At the SevenNet-l3i5+D3(BJ) (machine-learned potential) level, TiGe$_{2}$O$_{6}$ in C2 shows a Hill-averaged shear modulus G$_{H}$ of 15.82 GPa, an E$_{VRH}$ of 38.28 GPa, a highest Γ-point phonon frequency of the simulation cell of 924.3 cm⁻¹, an enthalpy of mixing ΔH$_{mix}$ from the P3121 end members GeO$_{2}$ and TiO$_{2}$ of -4.772 meV/atom, a Poisson's ratio (Hill) of 0.210 and a polycrystalline longitudinal elastic wave velocity v$_{l}$ of 3.497 km s⁻¹. At the r2SCAN+D4 level, the (10$\bar{1}$0) facet of wurtzite MgTe (t$_{film}$ = 7.9 Å) shows an ionization energy of 6.1 eV. At the PBE+rVV10L level, Ge$_{2}$BiSbTe$_{4}$Se in Cm (remark: doubtful: it includes the strain energy of another functional's geometry) shows a formation energy of -0.1 eV/atom. At the DFT-PBE level, AlGaInP$_{3}$ in Cm shows a lowest zone-center optical phonon frequency (negative if imaginary) of 80.07 cm⁻¹, a direction-averaged optical dielectric constant of 9.892 and a long-wavelength index of refraction (isotropic average) of 3.145.